| Crystal | Space group | Case | Functional | Remark | Result |
|---|---|---|---|---|---|
| CoSi2 | Fm-3m, cubic | fluorite structure, hydrostatically stretched to 2 GPa tension then sheared on (001) along [110], all other stresses relaxed, zero strain and stress at the stretched state | DFT (r2SCAN) | past the first instability in r2SCAN | enthalpy change on shearing to 14% strain at constant pressure 67.8 meV/atom |
| Ru | Fm-3m, cubic | relaxed [100] tensile loading at a fixed hydrostatic pressure of −2 GPa, stress and strain measured from equilibrium at that pressure | DFT (r2SCAN) | past the first instability in r2SCAN | ΔH at tensile strain ε = 22.5% 543.6 meV/atom; ΔH at tensile strain ε = 25% 635.3 meV/atom; ΔH at tensile strain ε = 27.5% 725.1 meV/atom; ΔH at tensile strain ε = 30% 813.1 meV/atom |